First-principles data

Q: What does rSCAN give for P substituting for O (site 5 of 6) in K2TaNbO6 in Pm (16.7% P) (remark: doubtful: the moment doesn't fit the electron count, so bands are partly filled on this k-mesh)?
A: The total magnetic moment per cell is 0.667 Bohr magnetons and the maximum local spin moment is 0.296 Bohr magnetons.

Task: estimate the AM05 result for a neutral Ga vacancy in zinc-blende GaP in F-43m (32-atom cell) (remark: doubtful: the moment doesn't fit the electron count, so bands are partly filled on this k-mesh).
Answer: total magnetic moment per cell 1.889 Bohr magnetons and maximum local spin moment 0.149 Bohr magnetons

Q: What does PBE+D3(BJ) give for a neutral Mo vacancy (site 3 of 3) in WMo3S8 in Pmm2 (24-atom cell) (remark: doubtful: the moment doesn't fit the electron count, so bands are partly filled on this k-mesh)?
A: The total magnetic moment per cell is 1.814 Bohr magnetons and the maximum local spin moment is 0.191 Bohr magnetons.

Task: estimate the AM05 result for a Mg_Al center in scandium aluminate in No. 155 (with 25% magnesium) (remark: doubtful: a missing or small moment may come from starting with too little spin, or none).
Answer: total magnetic moment per cell 0.000 Bohr magnetons and maximum local spin moment 0.000 Bohr magnetons

Q: What does PBE give for an As_Se center in MgZn2S2Se in No. 156 (at a (0001) biaxial strain of +1.5% (ordered structure's axes), site fraction 1/4) (remark: doubtful: the moment doesn't fit the electron count, so bands are partly filled on this k-mesh)?
A: The total magnetic moment per cell is 0.552 Bohr magnetons and the maximum local spin moment is 0.138 Bohr magnetons.

Q: What does PBEsol give for a neutral V_Cr center in manganese chromite in No. 109 (cell size N_atoms = 28) (remark: doubtful: the moment doesn't fit the electron count, so bands are partly filled on this k-mesh)?
A: The total magnetic moment per cell is 1.492 Bohr magnetons and the maximum local spin moment is 4.127 Bohr magnetons.

Task: estimate the LDA result for a neutral N_i center in willemite-II silicon nitride (cell size N_atoms = 28).
Answer: total magnetic moment per cell 0.969 Bohr magnetons and maximum local spin moment 0.410 Bohr magnetons

Task: estimate the HSE06 result for a Zn_Ga center in scandium indium gallium nitride ScInGaN3 in No. 156 (site fraction 1/4) (remark: doubtful).
Answer: total magnetic moment per cell 0.999 Bohr magnetons

Task: estimate the r2SCAN+D3(BJ)-ATM result for a neutral Cl vacancy (site 1 of 3) in Cs5RbCl6 in P-3m1 (36-atom cell) (remark: doubtful).
Answer: total magnetic moment per cell 1 Bohr magnetons

Task: estimate the PBEsol result for S substituting for Cl in CsRbCl2 in P4/mmm (1 in 16).
Answer: total magnetic moment per cell 0.998 Bohr magnetons

Q: What does PBEsol give for a neutral F_i center in GeSi3O8 in No. 5 (cell size N_atoms = 24)?
A: The total magnetic moment per cell is 1 Bohr magnetons and the maximum local spin moment is 0.284 Bohr magnetons.

Task: estimate the r2SCAN+D3(BJ) result for a Tl_Mg center in potassium magnesium zinc fluoride K2MgZnF6 in No. 225 (with 14.3% thallium).
Answer: total magnetic moment per cell 1 Bohr magnetons and maximum local spin moment 0.195 Bohr magnetons

Task: estimate the PBE result for a neutral V_Br center in lithium bromide in No. 139 (biaxially strained by +2% in the (001) plane, cell of 32 atoms).
Answer: total magnetic moment per cell 1 Bohr magnetons and maximum local spin moment 0.014 Bohr magnetons

Task: estimate the PBE result for a Hf_Ta center in yttrium tantalate in No. 12 (with 25% hafnium).
Answer: total magnetic moment per cell 1 Bohr magnetons and maximum local spin moment 0.357 Bohr magnetons

Q: What does r2SCAN give for a neutral F_i center in magnesium cadmium zinc oxide MgCdZnO3 in No. 11 (cell size N_atoms = 24) (remark: doubtful: the cell, or its vacuum, may be too small for this result)?
A: The total magnetic moment per cell is 0.999 Bohr magnetons and the maximum local spin moment is 0.424 Bohr magnetons.

Q: What does r2SCAN give for a neutral V_Cs center in rock salt cesium fluoride in No. 225 (cell size N_atoms = 32)?
A: The total magnetic moment per cell is 1 Bohr magnetons and the maximum local spin moment is 0.076 Bohr magnetons.

Task: estimate the PBEsol result for a neutral Nb vacancy in Li2TaNbO6 in R3 (40-atom cell).
Answer: total magnetic moment per cell 4.999 Bohr magnetons and maximum local spin moment 0.823 Bohr magnetons

Task: estimate the rSCAN result for a Cl_S center (next to 3 Cd and 3 Mg) in magnesium cadmium zinc sulfide Mg2CdZnS4 in No. 166 (with 25% chlorine) (remark: doubtful).
Answer: total magnetic moment per cell 0.406 Bohr magnetons and maximum local spin moment 0.116 Bohr magnetons

Task: estimate the PBEsol result for Sn substituting for Ga in Al3GaN4 in Pm-3m (1 in 4) (remark: doubtful).
Answer: total magnetic moment per cell 0.337 Bohr magnetons and maximum local spin moment 0.081 Bohr magnetons

Q: What does r2SCAN give for a Bi_S center (site 1 of 2) in Mg2SSe in No. 156 (site fraction 1/8)?
A: The total magnetic moment per cell is 1.003 Bohr magnetons and the maximum local spin moment is 0.351 Bohr magnetons.

Q: What does LDA give for a Br_S center in HfSSe in No. 156 (site fraction 1/9) (remark: doubtful)?
A: The total magnetic moment per cell is 0.001 Bohr magnetons and the maximum local spin moment is 0.000 Bohr magnetons.

Q: What does PBE give for a neutral V_As center in In2PAs in No. 115 (cell size N_atoms = 32) (remark: doubtful)?
A: The total magnetic moment per cell is 0.500 Bohr magnetons and the maximum local spin moment is 0.017 Bohr magnetons.

Task: estimate the LDA result for a N_O center (next to 1 W) in tungsten molybdenum oxide WMoO6 in No. 99 (with 4.17% nitrogen) (remark: doubtful: the moment doesn't fit the electron count, so bands are partly filled on this k-mesh).
Answer: total magnetic moment per cell 1.167 Bohr magnetons and maximum local spin moment 0.568 Bohr magnetons

Q: What does PBEsol give for a Si_B center in w-boron nitride (site fraction 1/24) (remark: doubtful)?
A: The total magnetic moment per cell is 0.153 Bohr magnetons and the maximum local spin moment is 0.009 Bohr magnetons.